NbCo₂Rh (P4/mmm, #123)
functional: r2SCAN meta-GGA
site moments (Nb): -0.38 μB
site moments (Co): 1.27 μB

LiCrW₂O₈ (C2/c, #15)
functional: HSE06 hybrid DFT
calculated band gap: 3.80 eV